Calculations on the reaction C2H6ClOSi* + H* → C2H7ClOSi at a full inhibitor layer of dichlorodimethylsilane (bound by SiMe2Cl2 + H* → SiC2H6Cl* + HCl; 2.8 per nm²) on amorphous SiO₂ with 4.1×10¹⁴ OH/cm² (1.45 nm² cell) with transition-state theory on optB88-vdW//r2SCAN+rVV10 (remark: r2SCAN+rVV10 missed its lab check on layers' densities and losses; one patch of a glass that a learned potential made; the loss may only thin the layer; the slab has a lower form) yield a log10(net TOF / s⁻¹) at 150 °C, without competing reactions of -10.3, a log10(net TOF / s⁻¹) at 250 °C, without competing reactions of -4.9, a log10(net TOF / s⁻¹) at 350 °C, without competing reactions of -1.7 and a log10(net TOF / s⁻¹) at 450 °C, without competing reactions of 0.3. With transition-state theory on ωB97M-V//r2SCAN+rVV10, we obtain for the reaction O-H* + Ru(C6H6)(chd) → O-Ru(chd)(C6H6·H)* (Ru(C6H6)(chd) = (benzene)(1,3-cyclohexadiene)ruthenium) on amorphous Ta2O5 with 4.7 OH per nm² (1.27 nm² cell, gas at 10 Pa) (remark: r2SCAN+rVV10 missed its lab check on sticking probabilities; a lower path may exist; one patch of a glass that a learned potential made; the product can fall back, so it assumes a further step that takes 1 s; the slab has a lower form; with estimated vibrations) a log10(net TOF / s⁻¹) at 150 °C, without competing reactions of -10.2, a log10(net TOF / s⁻¹) at 250 °C, without competing reactions of -10.3, a log10(net TOF / s⁻¹) at 350 °C, without competing reactions of -11.1 and a log10(net TOF / s⁻¹) at 450 °C, without competing reactions of -11.6. Calculations on the reaction SiMe3(NEt2) → SiMe3* + NEt2* (SiMe3(NEt2) = (diethylamino)trimethylsilane) on clean (110) facet of W (1.13 nm² cell, gas at 10 Pa) with transition-state theory on optB88-vdW//r2SCAN+rVV10 (remark: r2SCAN+rVV10 missed its lab check on sticking probabilities; with estimated vibrations) yield a log10(net TOF / s⁻¹) at 150 °C, without competing reactions of -3.3, a log10(net TOF / s⁻¹) at 250 °C, without competing reactions of -3.5, a log10(net TOF / s⁻¹) at 350 °C, without competing reactions of -3.7 and a log10(net TOF / s⁻¹) at 450 °C, without competing reactions of -3.7. Calculations on the reaction O-H* + Hf(NMe2)4 → O-Hf(NMe2)3* + HNMe2 (Hf(NMe2)4 = tetrakis(dimethylamido)hafnium) at a full inhibitor layer of butylphosphonic acid (bound by BuPO3H2 + OH* → PC4H10O3* + H2O; 4.5 per nm²) on hydroxylated monoclinic ZrO2(-111), with 4.5 bridging OH per nm² (1.33 nm² cell, gas at 10 Pa) with transition-state theory on optB88-vdW//r2SCAN+rVV10 (remark: not checked against measurements; from a constrained structure, not a true saddle; the final products' energy is unknown; the reference layer relaxed to a lower form; with estimated vibrations) yield a log10(net TOF / s⁻¹) at 150 °C, without competing reactions of -132.7, a log10(net TOF / s⁻¹) at 250 °C, without competing reactions of -108.9 and a log10(net TOF / s⁻¹) at 350 °C, without competing reactions of -92.8.